Simulation summary

In3Ga3SSe5, zinc at the gallium position (next to 1 In, 2 S and 1 Se) in a sheet, 1 in 9; r²SCAN; substitution energy 0.71 eV
IrCo14Pt (space group P4/mmm, tetragonal), neutral iridium-on-cobalt antisite defect (site 3 of 5), 32-atom cell; PBEsol; density of states within about 0.4 eV of the Fermi level 1.248 states/eV per atom; spin polarisation near the Fermi level -39.16 %; net spin moment of the cell 45.04 μB; largest spin moment on one atom 1.752 μB
Y2Se2Te (space group Immm, orthorhombic), phosphorus at the tellurium position, 1 in 7; vdW-DF-C09; net spin moment of the cell 1 μB; largest spin moment on one atom 0.664 μB
KNaC2 (space group Pnma), (010) surface, 10.9 Å film; HSE06; computed band gap 4.57 eV
Ti5TaN6 (space group C2/m), (010) surface, 4.5 Å film; r²SCAN; computed band gap 0.00 eV
cubic AlSb, iron at the aluminum position, 1 in 27; HSE12s; computed widest gap near the Fermi level 1.165 eV; computed gap between filled and empty levels 1.165 eV; net spin moment of the cell 5 μB; largest spin moment on one atom 3.899 μB [lab value: undoped AlSb (F-43m): band gap 1.62 eV (300 K)]
YPd2Sn2 (space group P4/nmm, tetragonal); PBEsol; bulk modulus 106 GPa
Ga6AlSb7 (space group R3, rhombohedral), neutral antimony-site vacancy (site 3 of 3), 28-atom cell; optB88-vdW (remark: doubtful); net spin moment of the cell 0.277 μB; largest spin moment on one atom 0.036 μB
Hf3Zr4CN6 (space group P1, triclinic), oxygen at the nitrogen position (site 1 of 6), 1 in 12; mBEEF (remark: doubtful: it includes the strain energy of another functional's geometry); substitution energy -1.31 eV
GaAlSe3 (space group R3c, rhombohedral), (11-20)-oriented surface, 12.9 Å film; TASK (remark: doubtful: the cells may differ in a second way, such as a distortion that only some of them made, so their differences needn't come from the stated change); electron affinity 4.66 eV
Zr3Ni4Si2 (space group P-62m, hexagonal), (10-10)-oriented surface, 10.9 Å film; PBEsol; work function 3.86 eV
FePbO3 (space group R-3, rhombohedral); LDA; computed band gap 0.00 eV